Q: What does r2SCAN give for rhombohedral Sc₃AlO₆ (R3̄, #148)?
A: The lattice thermal conductivity along a at 300 K by the Boltzmann equation in r2SCAN is 18.21 W/(m K), the lattice thermal conductivity along b at 300 K by the Boltzmann equation in r2SCAN is 18.21 W/(m K), the lattice thermal conductivity along c at 300 K by the Boltzmann equation in r2SCAN is 16.07 W/(m K), the free path beyond which half of the heat is carried at 300 K by the Boltzmann equation in r2SCAN is 59.9 nm, the mean lattice thermal conductivity with one isotope of each element at 300 K by the Boltzmann equation in r2SCAN is 17.50 W/(m K) and the share of the heat-carrying phonons' scattering that is by four-phonon collisions at 300 K by the Boltzmann equation in r2SCAN is 2.3 %.

Q: What does r2SCAN give for Mn3Ru (Fm-3m)?
A: The formation energy is -0.12 eV per atom.

Q: What does r2SCAN+rVV10 give for NbSeS (P-3m1) (remark: the magnetic order is undecided)?
A: The net magnetic moment is 0.28 μB per atom.

Q: What does isotropic Eliashberg theory in r2SCAN give for La2Al2Ge3 (R-3m) (spin-orbit: if heavy)?
A: The superconducting temperature by isotropic Eliashberg theory is 0.0 K.

Task: estimate the r2SCAN result for CrB-type LaGa.
Answer: formation energy -0.69 eV per atom

Task: estimate the r2SCAN+rVV10 result for monoclinic RhZn₆ (201̄) (C2/c, #15).
Answer: surface energy 1.34 J/m²

Q: What does r2SCAN give for rhombohedral InSiS₃ (R3̄, #148)?
A: The shear modulus is 16 GPa and the Young's modulus is 40 GPa.

Q: What does r2SCAN give for orthorhombic MnScGaS₄ (Pnma, #62)?
A: The formation energy is -1.39 eV per atom.

Task: estimate the r2SCAN, for the best-conducting or the mean polarisation result for ZrFe3Ge2 (Pmmn) (wavelength: 633, thickness: 10) (remark: above a zero of ε1 at 1.32 eV that is too damped to count).
Answer: energy of the lowest plasmon for the best-conducting or the mean polarisation 18.43 eV

Q: What does r2SCAN, harmonic give for tetragonal SrCa₂Mg (P4mm, #99)?
A: The lowest optical phonon at Γ (negative if imaginary) by r2SCAN is 84 cm⁻¹, the highest phonon at Γ without the LO shift by r2SCAN is 188 cm⁻¹, the lowest phonon among the waves that double the cell (negative if imaginary) by r2SCAN is 44 cm⁻¹, the most imaginary phonon (negative, or 0 if there is none) by r2SCAN is 0 cm⁻¹, the top of the phonon spectrum by r2SCAN is 188 cm⁻¹ and the mean phonon frequency by r2SCAN is 113 cm⁻¹.

Q: What does r2SCAN+rVV10 give for tetragonal BiIn₃Te₂ (I4/mmm, #139)?
A: The formation energy is -0.28 eV per atom.

Task: estimate the AMSET without the carriers' screening of phonons (r2SCAN's bands fitted to HSE06's, with spin-orbit coupling) result for tetragonal silver thiogallate.
Answer: share of polar phonons in the pure crystal's scattering of holes at 600 K 88 %, ratio of the best axis's peak power factor with holes at 600 K by AMSET to the worst axis's at that doping 1.6, peak power factor with holes at 600 K by AMSET along the best axis 11.7 μW/(cm K²), conductivity with 10¹⁹ holes per cm³ at 600 K by AMSET 9 S/cm and mobility with 10¹⁹ holes per cm³ at 600 K by AMSET 5 cm²/(V s)

Task: estimate the r2SCAN with the gap of HSE06, with independent particles result for rhombohedral K₄Ta₃NbO₁₂ (R3̄m, #166).
Answer: highest principal long-wave refractive index 2.15 and energy of the single oscillator that stands for its dispersion 7.3 eV

Q: What does a model fitted to full electron-phonon transport (PBEsol, on bands fitted to HSE06's, with spin-orbit coupling) give for chalcopyrite ZGP?
A: The best power factor with electrons, as a mean over directions, by a model fitted to full matrix elements is 32 μW/(cm K²).

Task: estimate the r2SCAN+rVV10 result for trigonal Sc₃Sb₂S (P3̄m1, #164).
Answer: formation energy -1.42 eV per atom

Task: estimate the AMSET without the carriers' screening of phonons (r2SCAN's bands fitted to HSE06's, with spin-orbit coupling) result for monoclinic Cu₂HgSiTe₃S (Cm, #8).
Answer: Seebeck coefficient with 10¹⁹ electrons per cm³ at 900 K by AMSET -294 μV/K, rate at which polar phonons scatter electrons in the pure crystal at 900 K 86.6 per ps, share of polar phonons in the pure crystal's scattering of electrons at 900 K 87 % and conductivity with 10¹⁹ electrons per cm³ at 900 K by AMSET 104 S/cm